Cu3OF5 (P-1) | r²SCAN | density of states effective mass for electrons 9.6 mₑ | effective density of states at the conduction band edge at 300 K 7.4e+20 cm^-3 | splitting between the lowest CB and the next like-spin CB 0.01 eV | m_h* 6.7 mₑ | density-of-states mass m_d* for holes 7.6 mₑ | effective density of states at the valence band edge at 300 K 5.3e+20 cm^-3
RhPd3Ge4 (Pm) | r²SCAN | mean ε2 over 800–2500 nm (interband only, no Drude term) 24
Zn2SnCl6 (No. 15) | r2SCAN+rVV10 | mean net atomic charge of Zn from Bader analysis 1.18 e | mean net atomic charge of Sn from Bader analysis 1.35 e | mean net atomic charge of Cl from Bader analysis -0.62 e
Bi3InSn2Se8 (No. 12) | r2SCAN+rVV10 | electron effective mass m_e* along the b direction 0.093 mₑ | effective electron mass in the a direction 0.16 mₑ | m_e* (⊥ ab) 15 mₑ
Pr4C2Cl5 (Immm) | r²SCAN | wavelength of the reflectance dip 520 nm | dip reflectance 26 %
CoPd5P (P4/mmm) | r²SCAN | ε″ (interband, 0.5 eV) 30 | ε″ (interband, 0.75 eV) 39 | ε″ (interband, 1 eV) 36 | ε″ (interband, 1.25 eV) 35 | ε″ (interband, 1.5 eV) 29 | ε″ (interband, 2 eV) 24
La2Se2S (Ibam) | r2SCAN+rVV10 | energy separation between the two highest valence bands 0.42 eV
SmNi2Ge2 (No. 139) | r²SCAN | ε″ (interband, 0.5 eV) 57 | ε″ (interband, 0.75 eV) 30 | ε″ (interband, 1 eV) 16 | ε″ (interband, 1.25 eV) 12 | ε″ (interband, 1.5 eV) 11 | ε″ (interband, 2 eV) 8.7